DFT results

[PBE0-D3(BJ)] gas-phase reaction Fe(Me-amd)3 → Fe(Me-amd)2 + Me-amd, Me-amd: N,N'-dimethylacetamidinato (remark: a ground state's spin is unsure): shortest Fe-N distance to the leaving ligand in the reactant = 2.086 Å, longest Fe-N(leaving ligand) distance in the reactant geometry = 2.092 Å, summed Wiberg-Mayer bond order to the departing ligand = 0.67, net charge on the dissociating ligand in the undissociated reactant from Bader analysis = -0.60 e, vertical electronic dissociation energy (unrelaxed fragments) = 283 kJ mol⁻¹
[PBE0-D3(BJ)] gas-phase reaction Fe(iPr-amd)3 → Fe(iPr-amd)2 + iPr-amd, iPr-amd: N,N'-diisopropylacetamidinato (remark: a ground state's spin is unsure): shortest Fe-N distance to the leaving ligand in the reactant = 2.110 Å, longest Fe-N(leaving ligand) distance in the reactant geometry = 2.130 Å, summed Wiberg-Mayer bond order to the departing ligand = 0.66, net charge on the dissociating ligand in the undissociated reactant from Bader analysis = -0.61 e, vertical electronic dissociation energy (unrelaxed fragments) = 305 kJ mol⁻¹